{"formula": "layered hexagonal phase of GaN with a lutetium cation fraction of 16.7%, constrained to stay flat", "case": "pinned to the wurtzite polymorph's (0001) surface mesh, biaxial in-plane strain of -3%, cation disorder from a single Ga40Lu8N48 SQS", "xc": "r2SCAN+rVV10", "remark": "not checked against measurements", "a [Å]": 3.167, "cell length c [Å]": 5.822}
{"formula": "B3-type GaN with cation-site occupancies of 16.7% Zn and 16.7% Zr", "case": "no applied stress, one SQS realization with cell contents Ga32Zn8Zr8N48", "xc": "LDA", "remark": "not checked against measurements", "a [Å]": 4.546}
{"formula": "wurtzite AlN with Ga on 50% of the cation sites", "case": "stress-free, one quasi-random Al24Ga24N48 cell", "xc": "LDA", "a [Å]": 3.119, "cell length c [Å]": 5.053}
{"formula": "rutile TiO2 with 1 Al for Ti and 1 Ta for Ti in 8 formula units", "case": "lowest arrangement found, (110) film clamped to the lattice of SnO2, space group Cm, the ideal rutile cell's axes a ≤ b", "xc": "r2SCAN+rVV10", "remark": "not checked against measurements; functionals give different space groups; for one orientation of the dopants", "lattice constant a [Å]": 4.599, "lattice constant b [Å]": 4.599, "unit-cell dimension c [Å]": 3.201, "unit-cell volume per formula unit (V/Z) [Å³]": 33.76, "largest departure of a unit-cell angle from 90° [deg]": 4.1}
{"formula": "B3-type AlN with cation-site occupancies of 25% Ca and 25% Zr", "case": "no applied stress, one SQS realization with cell contents Al24Ca12Zr12N48", "xc": "r2SCAN+rVV10", "remark": "not checked against measurements", "a [Å]": 4.729}
{"formula": "zinc blende AlN with Y on 41.7% of the cation sites", "case": "stress-free, one quasi-random Al28Y20N48 cell", "xc": "PBEsol", "remark": "not checked against measurements", "a [Å]": 4.715}
{"formula": "zinc blende Al0.67Sc0.33N doped with 8.33% Gd on the cation sites", "case": "no applied stress, one SQS realization with cell contents Al28Sc16Gd4N48", "xc": "r2SCAN", "remark": "not checked against measurements", "a [Å]": 4.614}
{"formula": "anatase TiO2:Lu (2 Lu replacing Ti, 1 O vacancy, 12-formula-unit cell)", "case": "most stable of the configurations tested, unstressed, P1 space group, axes in the ideal anatase setting with a ≤ b", "xc": "LDA", "remark": "not checked against measurements", "lattice constant a [Å]": 3.753, "lattice constant b [Å]": 3.813, "unit-cell dimension c [Å]": 9.850, "unit-cell volume per formula unit (V/Z) [Å³]": 35.24, "largest departure of a unit-cell angle from 90° [deg]": 0.3}
{"formula": "layered hexagonal phase of GaN with silicon on 12.5% of the cation sites and a compensating cation-vacancy concentration of 4.17% of those sites, constrained to stay flat", "case": "no applied stress, one SQS realization with cell contents Ga40Si6N48", "xc": "PBEsol", "remark": "not checked against measurements", "a [Å]": 3.265, "cell length c [Å]": 4.699}
{"formula": "polar orthorhombic (Pca21) ZrO2 with Sn on 18.8% of the cation sites", "case": "stress-free, one quasi-random Zr26Sn6O64 cell", "xc": "LDA", "remark": "not checked against measurements", "a [Å]": 5.228, "b [Å]": 5.008, "cell length c [Å]": 5.038}
{"formula": "wurtzite Al0.67Sc0.33N with C on 2.08% of the anion sites and O on 2.08% of the anion sites", "case": "stress-free, one quasi-random Al32Sc16CN46O cell", "xc": "r2SCAN+rVV10", "remark": "not checked against measurements", "a [Å]": 3.268, "cell length c [Å]": 4.980}
{"formula": "polar orthorhombic (Pca21) HfO2 with Co on 6.25% of the cation sites and compensating vacancies on 3.12% of the O sites", "case": "no applied stress, one SQS realization with cell contents Hf30Co2O62", "xc": "HSE06", "remark": "not checked against measurements", "a [Å]": 5.233, "b [Å]": 5.030, "cell length c [Å]": 5.083}